SrMg₂AuGa (space group I4mm) / r2SCAN / average volume per atom: 23.9 Å³/atom
MgCd₃STe₃ (space group P3m1) / PBEsol / average volume per atom: 31.2 Å³/atom
Ta₄Nb₄Ni₃Pd (space group I4mm) / PBEsol / average volume per atom: 15.5 Å³/atom
Zr₂S (space group P6₃/mmc), +0.75% uniaxial strain along [0001] / PBEsol / average volume per atom: 19.8 Å³/atom